First-principles data

[PBEsol] CoRu2Mo (Cmcm): mean atomic volume = 12.9 Å^3/atom
[N12] MoTa4SSe9 (R3m): theoretical bandgap = 0.00 eV
[r²SCAN+SOC] Sr2AuGa (Amm2): formation energy per atom = -0.62 eV per atom
[MACE-MPA-0 (machine-learned potential)] Zn2CuP2O8 (P-1), -3.6% biaxial strain in the (100) plane: strain energy per atom = 12.73 meV/atom, half-trace of the in-plane stress tensor (compression negative) = -5.156 GPa
[HSE06] PdHf (Pmma), on the lattice of TiPd: theoretical bandgap = 0.00 eV
[r2SCAN] ScVCr2O6 (R3) (remark: not the ground state): maximum site-projected spin moment = 2.938 μB, median energy of optical transitions = 6.003 eV
[r2SCAN] B20 CoGe (P213), -3.6% biaxial strain in the (001) plane, other dimensions held: strain energy per atom = 46.47 meV/atom, half-trace of the in-plane stress tensor (compression negative) = -19.05 GPa
[HISS] NbAg7 (Fm-3m): lowest Γ-point phonon frequency excluding acoustic modes (imaginary reported as negative) = 48.35 cm⁻¹